Computed values

| Compound | Symmetry | Case | Theory | Result | experiment |
|---|---|---|---|---|---|
| tetragonal Fe₂Co₄AlSi | P4/mmm, tetragonal | - | DFT-r2SCAN | crystal density 7.50 g/cc; energy relative to competing phases -7 meV atom⁻¹; cohesive energy 4.99 eV atom⁻¹; DOS at the Fermi level 0.17 per eV per atom | - |
| rhombohedral CsScS₂ | R3̄m, rhombohedral | - | DFT-PBE | crystal density 3.84 g/cc; energy relative to competing phases -103 meV atom⁻¹; cohesive energy 4.44 eV atom⁻¹ | - |
| 3C-BaCrO₃ | - | - | DFT-r2SCAN | crystal density 6.58 g/cc; energy relative to competing phases 107 meV atom⁻¹; cohesive energy 5.39 eV atom⁻¹; DOS at the Fermi level 0.54 per eV per atom | - |
| tetragonal Cs₂AuSn | P4̄, tetragonal | non-spin-polarized | DFT-r2SCAN | crystal density 5.30 g/cc; cohesive energy 2.35 eV atom⁻¹ | - |
| orthorhombic SiPS | Cmm2, orthorhombic | - | r2SCAN+rVV10 | crystal density 2.34 g/cc; energy relative to competing phases 99 meV atom⁻¹; cohesive energy 4.18 eV atom⁻¹ | - |
| monoclinic KNH₂ | P2₁/m, monoclinic | - | r2SCAN+rVV10 | crystal density 1.80 g/cc; energy relative to competing phases -104 meV atom⁻¹; cohesive energy 3.05 eV atom⁻¹ | density = 1.64 g/cm³ (298 K) |
| monoclinic Sc₂InCl₅F₂ | C2/m, monoclinic | - | r2SCAN+rVV10 | crystal density 2.86 g/cc; energy relative to competing phases 28 meV atom⁻¹; cohesive energy 4.60 eV atom⁻¹ | - |
| tetragonal Ba₂SrTl | I4/m, tetragonal | - | r2SCAN+rVV10 | crystal density 5.23 g/cc; energy relative to competing phases 23 meV atom⁻¹; cohesive energy 2.48 eV atom⁻¹; DOS at the Fermi level 0.56 per eV per atom | - |